Calculated properties

- monoclinic HfO2 [P2_1/c], Se incorporated on the O sublattice (Se_O), charge -1, spin 1/2, on the O site with 3 Hf at a mean 2.08 Å, about C1 symmetry, nucleus: Hf with 7 O at 2.05 to 2.27 Å, 5.53 Å from the atom with the most spin: PBEsol on HSE06 geometries N↑ − N↓ in the atom's Voronoi cell 0.009 electrons